Calculated properties

r²SCAN predicts that P on Ge's site next to Sn on Ge's site in diamond-cubic Ge (Fd-3m) (at the measured lattice, charge +1) (remark: such values missed their lab check; one k-point can split like atoms by about 0.3 eV) has a Ge 2p ΔBE (initial state, defective minus perfect crystal, 3-atom average at 3.0 Å from the defect center) of 0.62 eV, a Ge 2p ΔBE (initial state, defective minus perfect crystal, 2-atom average at 3.2 Å from the defect center) of 0.12 eV, a Ge 2p XPS binding energy shift from the pristine host (initial-state approximation, one atom 3.3 Å away from the defect center) of 0.12 eV, a Ge 2p ΔBE (initial state, defective minus perfect crystal, 2-atom average at 4.1 Å from the defect center) of 0.27 eV, a Ge 2p ΔBE (initial state, defective minus perfect crystal, 3-atom average at 4.2 Å from the defect center) of 0.27 eV and a Ge 2p ΔBE (initial state, defective minus perfect crystal, 3-atom average at 5.0 Å from the defect center) of 0.22 eV.